Computed values

Ca(H2PO4)(H2O)7⁺ (aq), dodecahedral, singlet, ligand bound by 1 phosphoryl O, protonated at phosphoryl O ×2; ligand, in any protonation state: phosphate / ωB97M-V/SMD//B3LYP-D4 with no outer waters / intrinsic atomic orbital charge on Ca: 1.76 e / intrinsic atomic orbital charge on the H2PO4 ligand: -0.81 e / mean intrinsic atomic orbital charge per water ligand: 0.01 e / intrinsic atomic orbital charge on the most positive H: 0.435 e
[Ca(H2O)9]2+ cation in aqueous media, tricapped trigonal prismatic, singlet / ωB97M-V/SMD//B3LYP-D4 with no outer waters / intrinsic atomic orbital charge on Ca: 1.75 e / mean intrinsic atomic orbital charge per water ligand: 0.03 e / intrinsic atomic orbital charge on the most positive H: 0.421 e